Computed values

SnO2 (P42/mnm) heavily doped with I to 1.1×10²¹ cm⁻³ (2.08% substitution of O), dopants neutral and periodically arranged, cell fixed at undoped r2SCAN, Wyckoff site symmetry m, no SOC / LAK on r2SCAN geometries (remark: not checked against measurements; another form is close in energy, and other methods may prefer it) / valence band edge shift due to doping (lowest split component) -0.144 eV / spectral weight carried by the lowest component of the split valence band maximum 62 % / doping-induced shift of the second-lowest VBM-derived level 0.036 eV / VBM spectral weight (second split component from the bottom) 12 % / third-lowest valence band edge sublevel shift on doping 0.242 eV / SW of the third-lowest valence-band-edge sublevel 14 %
Si3Ge (P-4m2) with N on 0.694% of the Si sites (2.5×10²⁰ cm⁻³), ordered alloy, periodic array of neutral dopants, site beside 4 Si, at the undoped r2SCAN lattice, site symmetry m, no spin-orbit coupling / LAK on r2SCAN geometries (remark: not checked against measurements) / energy shift on doping of the lowest component of the split valence band maximum in the majority-spin channel -0.025 eV / majority-spin spectral weight of the lowest VBM sublevel 60 % / doping-induced shift of the second-lowest level of the split valence band edge (majority spin) 0.048 eV / spectral weight of the 2nd-lowest sublevel of the split VB edge for majority spin 34 %